DFT results

orthorhombic YBeBi (No. 63); r2SCAN+rVV10; mass density: 6.95 g/cm³; ΔE vs. competing phases: 458 meV per atom; cohesion energy: 3.91 eV atom⁻¹; DOS at E_F: 0.50 per eV per atom